First-principles data

Calculations on Pt4NiCo5 (Cmmm) with PBEsol+DMFT yield a largest lasting moment of a d shell in the paramagnet of 1.407 μB, a largest instantaneous moment of a d shell of 1.843 μB and a mass enhancement of the quasiparticles of 3.362.